Calculated properties

crystal & space group & case & theory & remark & result \\
\hline
loss of one F atom from adsorbed CF2O to the W(110) surface, leaving CFO* and F* & - & - & harmonic transition-state theory on r²SCAN+rVV10//rev-vdW-DF2 & the same calculation in rev-vdW-DF2 missed its lab check on barriers; the saddle is mainly another motion than the bond's breaking & log10(kf/s⁻¹) at 200 °C 9.3; log10(kf/s⁻¹) at 300 °C 9.8; log10(kf/s⁻¹) at 400 °C 10.1; 300 °C reverse rate constant per site at unit coverages, log10(k/s⁻¹) -7.8; log10 of the probability of reaction per surface impingement from the gas at 300 °C 0.0 \\
gas-phase reaction [PbMe2]2 → 2 PbMe2 & - & - & a collision-limit estimate on PBE0-D3(BJ) & not checked against measurements & log₁₀ of the upper-bound high-pressure-limit rate coefficient in s⁻¹ at 200 °C 11.1; log₁₀ of the upper-bound high-pressure-limit rate coefficient in s⁻¹ at 300 °C 12.3; log₁₀ of the upper-bound high-pressure-limit rate coefficient in s⁻¹ at 400 °C 13.1 \\
gaseous ZnMeBr⁻ & - & doublet, anion of: bromo(methyl)zinc & ωB97X-D3(BJ) & - & zero-point vibrational energy (ZPVE) 0.944 eV; lowest harmonic vibrational wavenumber 33 cm^-1; max. harmonic vib. freq. 3111 cm^-1 \\
amorphous SiO2 with 4.1 OH per nm² & - & reaction C3H9Si* + NH3 → C3H11NSi + H* at a full inhibitor layer of (dimethylamino)trimethylsilane (bound by SiMe3(NMe2) + H* → SiC3H9* + C2H7N; 2.8 per nm²), 1.45 nm² cell & optB88-vdW//r²SCAN+rVV10 & r2SCAN+rVV10 missed its lab check on layers' densities and losses; one patch of a glass that a learned potential made; the slab has a lower form & energy barrier with respect to the adsorbed state 1.28 eV; ETS relative to the separated reactants 0.89 eV; reaction energy to the adsorbed products, relative to the separated reactants 0.25 eV; ΔE_rxn (separated reactants → separated products) 1.29 eV; ΔE_des (gaseous product) 1.04 eV \\
loss of one H atom from adsorbed CH2CO to the Co(0001) surface, leaving CHCO* and H* & - & - & r²SCAN+rVV10//rev-vdW-DF2 & the same calculation in rev-vdW-DF2 missed its lab check & barrier height from the adsorbed reactant to the transition state 0.31 eV; transition-state energy referenced to the vapor-phase reactant -1.15 eV \\
gas-phase dissociative ionization e⁻ + Si(O)Me → SiMe⁺ + O + 2 e⁻ & - & - & PBE0-D3(BJ)//ωB97X-D3(BJ) & not checked against measurements & thermodynamic energy threshold E_thr at 0 K 13.10 eV \\
(Sr, Mo) co-doped monoclinic ZrO2 (P21/c) with 3.12% Sr and 3.12% Mo on the cation sites & - & stress-free, Zr30SrMoO64 SQS supercell, one configuration & PBEsol & not checked against measurements & min(apc, bpc, cpc) 5.138 Å; bpc (apc ≤ bpc ≤ cpc) 5.224 Å; longest pseudocubic lattice parameter 5.291 Å \\
cyclo[C(CF3)CHC(CF3)OSiO] adsorbed on Rh(111) & - & - & rev-vdW-DF2 & - & length of the longest O-Si bond within the adsorbed species 1.75 Å \\
diamond cubic silicon & Fd-3m & Au_i & r2SCAN & may be far off, from a poor partition & net atomic charge of Au from Bader analysis, defect charge state +1 -0.99 e; net atomic charge of Au from Bader analysis, defect charge state 0 -0.92 e \\
gas-phase dissociative ionization e⁻ + LaCl2(NEtMe) → LaCl(NEtMe) + Cl⁺ + 2 e⁻ & - & - & PBE0-D3(BJ)//ωB97X-D3(BJ) & not checked against measurements & thermodynamic energy threshold E_thr at 0 K 18.33 eV \\
OH(a) → H(a) + O(a) dissociation step on the Ni/Si-terminated NiSi(111) facet & - & - & RPBE//rev-vdW-DF2 & - & barrier height from the adsorbed reactant to the transition state 1.12 eV \\
beta-silicon nitride & - & Fe_i, net spin moment: 2 μB for charge 0, 3 μB for charge -1, metastable defect configuration for charge 0 & HISS & a lower electronic state was found; such values missed their lab check & full width at half maximum of the emission band at 0 K for electron capture at charge 0 0.40 eV; FWHM at 0 K of the luminescence from hole capture by a centre of charge -1 0.47 eV \\
sapphire (aluminum oxide) & - & Mg_Al, charge 0, spin 1/2, about C1 symmetry, nucleus: Al with 6 O at 1.83 to 2.05 Å, 2.05 Å from the atom with the most spin & DD-PBE0 on HSE06 geometries & the isotropic part lacks core polarization & a_iso(²⁷Al) -9.17 MHz; axial hyperfine coupling constant b of ²⁷Al with A∥ = a + 2b 0.93 MHz \\
polar o-ZrO2 with 6.25% of the cations replaced by Ge & - & (111) film biaxially strained by -1%, one Zr30Ge2O64 SQS, P reversal in 32 f.u., lowest path found, path unconstrained & PBEsol & not checked against measurements; the path passes a structure below both polar states & barrier height for polarization switching 2.5 meV per formula unit \\
loss of one H atom from adsorbed CH3CHCH to the Cu(111) surface, leaving CH2CHCH* and H* & - & - & r²SCAN+rVV10//rev-vdW-DF2 & not checked against measurements & reaction energy relative to isolated adsorbed species, without coadsorbate interactions 0.26 eV \\
amorphous-phase InGaZnO4 & - & Ga atom (neighbours O at 1.83, 1.84 and 1.92 Å; H at 1.62 Å; nearest metal In at 3.08 Å; 1.62 Å from the defect) at an O vacancy holding one H (charge +1; as H on metal; the missing O was bonded to 2 In and 1 Ga; nearest metals Ga at 1.8 Å, In at 2.2 Å, In at 3.0 Å, Ga at 3.7 Å and Ga at 3.7 Å) & LAK on r²SCAN geometries & such values missed their lab check; a learned potential made the glass; the sign means little, as η is near 1 & ⁷¹Ga quadrupole coupling C_Q (eQV_zz/h) -16.9 MHz; electric field gradient asymmetry parameter 0.92 \\
the Σ17 (530)[001] symmetric tilt grain boundary in CsCl-type NiAl & - & - & RPBE & not checked against measurements & GBE (grain boundary energy) 0.996 J m-2 \\
gas-phase reaction Hf(nPr)(OMe)3 → HfH(OMe)3 + propene & - & - & CCSD(T)//PBE0-D3(BJ) & not checked against measurements & ΔH(298 K) of reaction 105.0 kJ/mol \\
m-phase ZrO2(001) on an amorphous SiO2 layer & - & Zr atom (bonded to 5 O at 1.88 to 2.22 Å; 1.3 Å into the monoclinic ZrO2 from the interface) in a stack & HSE06 & one small model of the interface & IAO-derived net atomic charge q(Zr) in the ground state 1.61 e \\
gaseous Mn(EtCp)2 & - & name: bis(ethylcyclopentadienyl)manganese & r²SCAN-D4//ωB97X-D3(BJ) & a ground state's spin is unsure & vertical ionisation energy (VIE) 5.54 eV; adiabatic ionisation potential (AIP) 5.53 eV \\
the reaction IrCl(CO)3* + AlI3* → Ir(CO)3* + AlClI3* on Al/Ir-terminated IrAl(110) & - & - & RPBE//rev-vdW-DF2 & this method puts whole depositions too far uphill; a bond is so stretched that an adsorbate may be little more than its pieces & reaction energy relative to isolated adsorbed species, without coadsorbate interactions -0.91 eV \\
the gas-phase dissociative ionization e⁻ + Sn(CH2Ph)Cl3 → Sn(CH2Ph)Cl2⁺ + Cl + 2 e⁻ & - & - & r²SCAN-D4//ωB97X-D3(BJ) & not checked against measurements & thermodynamic energy threshold E_thr at 0 K 11.04 eV \\
pristine CoSi2(111) terminated by a complete Si–Co–Si triple layer & - & Cl atom (bonded to Si and Co of the surface) of reacted WCl5 (split into Cl2W (on Co and Si), 2 × Cl (on Si) and Cl (on Co and Si)), surface coverage 0.91 nm⁻² & PBEsol ΔSCF on r²SCAN+rVV10 geometries & its lab check passed, but had no case like this; other products may be lower & chlorine 2p3/2 electron binding energy below the Fermi level after calibration against a single experimental peak 198.71 eV \\
C2H4(a) → CH2CH(a) + H(a) on the (110) face of CsCl-prototype RuSi terminated by both Ru and Si & - & - & harmonic transition-state theory on r²SCAN+rVV10//rev-vdW-DF2 & the same calculation in rev-vdW-DF2 missed its lab check on barriers & log10(kf/s⁻¹) at 200 °C 3.8; log10(kf/s⁻¹) at 300 °C 5.3; log10(kf/s⁻¹) at 400 °C 6.4; 300 °C reverse rate constant per site at unit coverages, log10(k/s⁻¹) 6.5; log10 of the probability of reaction per surface impingement from the gas at 300 °C -2.1 \\